Calculated properties

Within DFT (r2SCAN), a Zn atom (bonded to 5 O; 2.77 Å from the defect) at an O vacancy holding one H (charge -1; as H on metal; the missing O was bonded to 3 In and 1 Ga; nearest metals Ga at 1.6 Å, In at 1.7 Å, In at 2.3 Å, In at 2.5 Å and Ga at 3.7 Å) in amorphous phase of In-Ga-Zn-O with 3:2:1 cation stoichiometry (remark: not checked against measurements; a learned potential made the glass; it may ionize in a larger cell; metals trap two of the electrons, and in HSE06 such forms are almost never as stable as charge +1; without the cell's charged background, about 0.2 eV higher per unit of positive charge; with the core hole its sign may differ) is found to have an initial-state Zn 1s core-level shift (CLS) from the mean Zn binding energy in the defect-free film of -0.07 eV and a Zn 1s binding energy shift in the initial-state approximation, relative to the same atom without the defect of 0.03 eV.
A Zn atom (bonded to 4 O; 3.31 Å from the defect) at interstitial H (charge -1; as a hydroxyl; nearest metals Zn at 2.3 Å, Zn at 2.5 Å, Zn at 2.6 Å, In at 2.7 Å and Zn at 3.0 Å) in amorphous indium zinc oxide with an atomic In:Zn ratio of 1:3 was studied in DFT (r2SCAN) (remark: not checked against measurements; a learned potential made the glass; it may ionize in a larger cell; metals trap two of the electrons, and in HSE06 such forms are almost never as stable as charge +1; without the cell's charged background, about 0.2 eV higher per unit of positive charge; with the core hole its sign may differ), where its initial-state Zn 1s core-level shift (CLS) from the mean Zn binding energy in the defect-free film equals 0.31 eV and its Zn 1s binding energy shift in the initial-state approximation, relative to the same atom without the defect equals 0.00 eV.
Within DFT (r2SCAN), a Zn atom (neighbours O at 1.89, 1.92, 2.00 and 2.01 Å; nearest metal In at 2.93 Å) in amorphous indium zinc oxide with an atomic In:Zn ratio of 5:1 (defect-free, quenched sample 2) (remark: not checked against measurements; a learned potential made the glass) is found to have an initial-state Zn 1s core-level shift (CLS) from the mean Zn binding energy in the defect-free film of 0.02 eV.
Within DFT (r2SCAN), a Zn atom (bonded to 4 O; 2.77 Å from the defect) at an O vacancy holding one H (charge -1; as H on metal; the missing O was bonded to 2 In and 2 Zn; nearest metals Ga at 1.6 Å, In at 1.6 Å, Zn at 2.1 Å, Ga at 3.2 Å and Zn at 3.4 Å) in amorphous phase of In-Ga-Zn-O with 3:1:1 cation stoichiometry (remark: not checked against measurements; a learned potential made the glass; it may ionize in a larger cell; metals trap two of the electrons, and in HSE06 such forms are almost never as stable as charge +1; without the cell's charged background, about 0.2 eV higher per unit of positive charge; with the core hole its sign may differ) is found to have an initial-state Zn 1s core-level shift (CLS) from the mean Zn binding energy in the defect-free film of -0.30 eV and a Zn 1s binding energy shift in the initial-state approximation, relative to the same atom without the defect of -0.22 eV.